When Ag3SnP7 in P21/m is calculated with DFT-r2SCAN, the ΔEf is -0.1 eV atom⁻¹.
We ran DFT-r2SCAN on MgAl2Te4 in I-4 and found that its ΔEf is -0.7 eV atom⁻¹.
When La2O9SiTi2 in C2/m is calculated with DFT-r2SCAN, the ΔEf is -3.5 eV atom⁻¹.
We ran HSE06+D3 on AlH6Sm in R-3m and found that its ΔEf is -0.4 eV atom⁻¹.
We ran DFT-r2SCAN on MnCo3Ga4 in P4/mmm and found that its ΔEf is -0.2 eV atom⁻¹.
When Li2O9Ti4 in P-3c1 is calculated with r2SCAN+rVV10, the ΔEf is -3.2 eV atom⁻¹.
When La5IrSe4 in I4/mmm is calculated with DFT-r2SCAN, the ΔEf is -2.0 eV atom⁻¹.
When orthorhombic magnesium germanium nitride is calculated with r2SCAN+rVV10, the ΔEf is -0.8 eV atom⁻¹.
We ran r2SCAN+rVV10 on Na2S2Sn in Pbcn and found that its ΔEf is -1.0 eV atom⁻¹.
We ran DFT-r2SCAN on Hf6N2O in P-31m and found that its ΔEf is -1.5 eV atom⁻¹.
We ran r2SCAN+rVV10 on GeInPt in F-43m and found that its ΔEf is -0.4 eV atom⁻¹.
We ran DFT-r2SCAN on MgMn6Sn6 in P6/mmm and found that its ΔEf is -0.1 eV atom⁻¹.
We ran DFT-r2SCAN on L12 trinickel silicide and found that its ΔEf is -0.4 eV atom⁻¹. When Ni3Si (Pm-3m) is measured, the formation enthalpy is -0.385 eV/atom (298 K).
We ran DFT-PBEsol on S3Sc6Se2 in C2/m and found that its ΔEf is -1.7 eV atom⁻¹.
When S3Se2Y6 in R-3m is calculated with r2SCAN+rVV10, the ΔEf is -2.0 eV atom⁻¹.
We ran DFT-HSE06 on NdO8P2Sc in I-4m2 and found that its ΔEf is -3.0 eV atom⁻¹.
When Co2Fe5 in R-3m is calculated with DFT-r2SCAN, the ΔEf is -0.1 eV atom⁻¹.
When Ca5Ga6O14 in Cmc2_1 is calculated with PBE0, the ΔEf is -2.5 eV atom⁻¹.
When CoGa2Y in Cmcm is calculated with DFT-r2SCAN, the ΔEf is -0.5 eV atom⁻¹.
When C3Mo2Sm2 in C2/m is calculated with DFT-r2SCAN, the ΔEf is -0.4 eV atom⁻¹.
We ran DFT-r2SCAN on BaGa2Rh2 in I4/mmm and found that its ΔEf is -0.7 eV atom⁻¹.
When As4BaCu6 in I4/mmm is calculated with DFT-r2SCAN, the ΔEf is -0.3 eV atom⁻¹.
We ran DFT-PBEsol on PbSb2O6-type CaSb2O6 in P-31m and found that its ΔEf is -1.9 eV atom⁻¹.
When Pt3Si5Sr2 in Ibam is calculated with DFT-r2SCAN, the ΔEf is -0.8 eV atom⁻¹.
When CaGeN in P-3m1 is calculated with DFT-r2SCAN, the ΔEf is -0.8 eV atom⁻¹.
When Y2Cu2Cd in Cmmm is calculated with DFT-r2SCAN, the ΔEf is -0.3 eV atom⁻¹.
When Zr6N2H in Pnnm is calculated with DFT-r2SCAN, the ΔEf is -1.0 eV atom⁻¹.
We ran DFT-r2SCAN on Cu6SnMoS8 in F-43m and found that its ΔEf is -0.5 eV atom⁻¹.
When Mn23Th6 in Fm-3m is calculated with DFT-r2SCAN, the ΔEf is 0.0 eV atom⁻¹.
When HgMg2Se5Zn2 in C2 is calculated with DFT-HSE06, the ΔEf is -1.0 eV atom⁻¹.
When Nb4ReTa4 in I4/mmm is calculated with DFT-r2SCAN, the ΔEf is -0.1 eV atom⁻¹.
We ran DFT-r2SCAN on Au5CaSc4 in P4/mmm and found that its ΔEf is -0.9 eV atom⁻¹.